First-principles data

| formula | case | functional | remark | mean H-O ICOHP for added hydrogen bonded to 1 O [eV] | average H–O ICOBI of added H atoms coordinated to 1 O |
|---|---|---|---|---|---|
| fluorinated anatase TiO2(001), with 4.7 terminal F per nm², after adsorbing 4.7 HF per nm² | 1.28 nm² cell | r²SCAN+rVV10 | a rebuilt layer, which a real surface needn't reach; from a provisional projection | -8.51 | 0.65 |